## LaCuAlSi$_2$ in I$\bar{4}$m2, #119
r²SCAN results
imaginary part of the interband dielectric function at 3 eV: 16
imaginary part of the interband dielectric function at 5 eV: 9.1

## NbVB$_3$ in Cmcm, #63
r²SCAN results
plasma frequency ω$_p$: 4.77 eV
rms Fermi velocity ⟨v_F²⟩^(1/2): 4.65 ×10⁵ m/s
product of electrical resistivity ρ and carrier mean free path λ: 10.8 ×10⁻¹⁶ Ω m²
smallest intraband plasma frequency: 4.25 eV
ω$_p$,max: 5.31 eV
ρλ product along the best axis: 8.88 ×10⁻¹⁶ Ω m²

## BaPd$_2$In$_2$ in P4/nmm, #129
r²SCAN results
volume: 24.8 Å3/atom

## Ca$_2$MgCr$_2$O$_8$·2H$_2$O in P$\bar{1}$, #2
r2SCAN+U results
occupation n_3d per Cr atom: 3.9
band center ε_3d − E$_{VBM}$ of occupied Cr states: -4.87 eV
occupation n_2p per O atom: 5.0
band center ε_2p − E$_{VBM}$ of occupied O states: -4.20 eV
occupation n_1s per H atom: 0.4
band center ε_1s − E$_{VBM}$ of occupied H states: -8.95 eV

## Y2ZnIn3 in Pmm2
r²SCAN results
imaginary part of the interband dielectric function at 0.5 eV: 32
imaginary part of the interband dielectric function at 0.75 eV: 26
imaginary part of the interband dielectric function at 1 eV: 23
imaginary part of the interband dielectric function at 1.25 eV: 21
imaginary part of the interband dielectric function at 1.5 eV: 20
imaginary part of the interband dielectric function at 2 eV: 24

## NaAmNb4O12 in #139
r²SCAN results
magnetization M: 0.33 μB per atom

## Ag$_4$Zn$_3$Ga$_4$ in Pmmm, #47
r²SCAN results
L* (CIELAB colour): 90
color coordinate a*: 0.00
CIELAB b* (+ yellow, − blue): -1
CIELAB chroma C*: 1

## Mn$_2$ZnIn in P4/mmm, #123
r²SCAN results
volume: 16.4 Å3/atom

## Ta$_4$Nb$_5$Pd$_2$ in P$\bar{1}$, #2
r²SCAN results
volume: 17.3 Å3/atom

## Mg$_6$AlSn in P4/mmm, #123
r²SCAN results
shear modulus G: 27.9 GPa
modulus of elasticity in tension: 70.0 GPa
negative ratio of transverse to axial strain: 0.26
volumetric mass density: 2.82 g/cm³
bulk modulus B: 47.7 GPa
Ranganathan–Ostoja-Starzewski anisotropy index: 0.02

## K3Lu(PO4)2 in P21/m
r²SCAN results
mean K Bader volume: 17.8 Å^3
mean Lu Bader volume: 11.9 Å^3
mean P Bader volume: 2.7 Å^3
mean O Bader volume: 15.0 Å^3

## NiRh$_4$Pt$_7$ in P$\bar{3}$m1, #164
r²SCAN results
E$_f$: -0.02 eV per atom

## Cs$_3$AcU$_2$S$_9$ in P$\bar{3}$m1, #164
r2SCAN+rVV10 results
nearest-neighbour U–S distance: 2.49 angstrom
nearest-neighbour Ac–S distance: 2.91 angstrom
nearest-neighbour Cs–S distance: 3.71 angstrom

## IrAs$_3$O$_9$ in P$\bar{1}$, #2
r²SCAN results
density of states effective mass for electrons: 0.67 m₀
conduction band effective density of states N$_c$ at room temperature: 1.4e+19 cm^-3
energy difference between the first and second conduction bands: 0.69 eV
effective mass of holes: 4.5 m₀
hole density-of-states effective mass: 7.9 m₀
valence band effective density of states N$_v$ at room temperature: 5.6e+20 cm^-3

## Fr$_6$BaCl$_8$ in Fm$\bar{3}$m, #225
r2SCAN+rVV10 results
average Fr Bader charge: 0.87 e
average Ba Bader charge: 1.59 e
average Cl Bader charge: -0.85 e

## LaMg$_4$Ga$_2$ in Cmmm, #65
r²SCAN results
Re ε$_r$ at 633 nm wavelength: -7.1
ε$_2$ at 633 nm: 27

## SrSn(PO$_4$)$_2$ in P$\bar{3}$, #147
r²SCAN results
in-plane (ab) hole effective mass: 3.1 m₀
c-axis hole mass m$_h$,c: 2.1 m₀

## Rb$_2$CaCd$_2$O$_4$ in C2/m, #12
r²SCAN results
E$_f$: -1.67 eV per atom

## K$_2$CuSbCl$_6$ in P1, #1
r2SCAN+rVV10 shifted to the HSE06 gap results
optical absorption edge at 1 μm⁻¹ (direct transitions only): 3.21 eV
theoretical excess of the optical onset over the energy gap: 0.15 eV
optical absorption edge at 10 μm⁻¹ (direct transitions only): 3.29 eV
direct absorption coefficient at 589 nm: 0.00 per μm
ideal solar cell efficiency for a 0.5 μm thick absorber with direct absorption only: 2.6 %

## La$_4$GaC in Cmc2$_1$, #36
r²SCAN results
magnetization M: 0.04 μB per atom

## C30H35N3O4 in P1
r2SCAN+rVV10 results
hole effective mass m$_h$* at 5° from [010]: 17 m₀
valence-band hole effective mass at an angle of 3° to a: 49 m₀

## Sr$_2$AgZnN in P2$_1$/m, #11
r²SCAN results
Fermi-level DOS projected onto Sr 4d orbitals (per eV per Sr atom): 0.40
Fermi-level DOS projected onto Ag 4d orbitals (per eV per Ag atom): 0.025
Fermi-level DOS projected onto Zn 3d orbitals (per eV per Zn atom): 0.013
Fermi-level DOS projected onto N 2p orbitals (per eV per N atom): 0.21

## C$_{11}$H$_{13}$N$_3$O$_9$Zn in P$\bar{1}$, #2
r2SCAN+rVV10 results
pressure coefficient of the band gap dE_g/dP: -42.5 meV/GPa
theoretical dE_g/d ln V: 0.68 eV
theoretical direct-gap volume deformation potential a$_V$: 0.94 eV
bulk modulus B: 16.1 GPa

## C9H8N4O2S in P-1
r2SCAN+rVV10 shifted to the HSE06 gap results
n(0): 1.87
electronic dielectric constant: 3.49
real part of the complex refractive index at 589 nm: 1.93
double refraction at long wavelengths: 0.319
birefringence (λ = 589 nm): 0.369
optical absorption edge at 1 μm⁻¹ (direct transitions only): 2.70 eV

## Ti2AgAl in P4/mmm
r²SCAN results
density of states at the Fermi energy: 0.59 per eV per atom

## Pd$_2$Au$_3$Sn$_2$ in C2/m, #12
r²SCAN results
mean Pd Bader volume: 17.4 Å^3
mean Au Bader volume: 19.5 Å^3
mean Sn Bader volume: 17.4 Å^3

## K$_2$Ca$_2$(CO$_3$)$_3$ in R3, #146
r²SCAN results
pressure coefficient of the band gap dE_g/dP: 110 meV/GPa
theoretical dE_g/d ln V: -5.53 eV
theoretical direct-gap volume deformation potential a$_V$: -5.53 eV
bulk modulus B: 50.1 GPa

## CaNiRuGa$_2$ in I$\bar{4}$m2, #119
r²SCAN results
L* (CIELAB colour): 78
color coordinate a*: 0.00
CIELAB b* (+ yellow, − blue): 5
CIELAB chroma C*: 5

## K3InNp2O9 in P-3m1
r²SCAN results
theoretical band gap: 2.03 eV

## FeIr$_3$ in Pmmm, #47
r²SCAN results
magnetization M: 0.00 μB per atom

## Y2AuN in #63
r²SCAN results
E$_f$: -1.32 eV per atom

## Na$_2$UNpO$_6$ in P2$_1$/c, #14
r2SCAN+U results
Na-site V$_{zz}$: -0.76 ×10²¹ V/m²
asymmetry parameter of the electric field gradient at Na: 0.10
magnitude of the Na quadrupole coupling constant: 1.90 MHz
highest NQR transition frequency for Na: 0.951 MHz